Formula & Symmetry & Functional & Modulus of elasticity in shear [GPa] & E-modulus [GPa] & Poisson's coefficient ν & Volumetric mass density [g/cc] & Inverse volume compressibility [GPa] & Universal anisotropy factor A_U \\
\hline
tetragonal Rh-Cu-Al compound RhCu3Al4 & P4/mmm, tetragonal & r2SCAN & 57.5 & 153 & 0.33 & 6.40 & 151 & 2.7 \\